Calculated properties

## amorphous Hf70Al22Zr8 oxynitride with 30% N
r2SCAN with HSE06's shift results
remark: a learned potential made the glass
computed Tauc optical gap: 3.59 eV
refractive index at 633 nm: 2.272